Computed values

Crystal; Case; Method; Remark; Result
gaseous AcOEt; name: ethyl acetate; ωB97M-V without VV10//ωB97X-D3(BJ); -; "total dipole moment 2.06 D; mean static electronic polarisability 8.80 Å³"
BaTiO3 perovskite; stress-free, space group R3m, pseudocubic axes a ≤ b ≤ c; LDA; not checked against measurements; "average polar shift of Ti in the a direction 0.077 Å; avg. Ti polar shift ∥ b 0.077 Å; average polar displacement of Ti along c 0.077 Å"
first intermediate species in the mechanism by which HF2⁻ splits the Si–N linkage of Si(OH)3–NHBH2 (a molecular cluster model of SiBN) in water; "3 further explicit waters, etchant at 1 mol/L, associative path; at this point: adduct"; B3LYP-D4/C-PCM; -; "d(Si–N) for the bond to the leaving group 1.766 Å; internuclear separation R(Si–F) of the new bond 1.755 Å; angle subtended at the central atom by the added group and the leaving group 89 degrees"
single gas-phase pair of neutral B and Ta atoms; lowest electronic state found, spin-unrestricted; scalar-relativistic r2SCAN; -; "⟨S²⟩ at 1 Å 2.02; ⟨S²⟩ at 1.1 Å 2.05; ⟨S²⟩ at 1.2 Å 2.06; ⟨S²⟩ at 1.3 Å 2.06; ⟨S²⟩ at 1.4 Å 2.05; ⟨S²⟩ at 1.5 Å 2.02"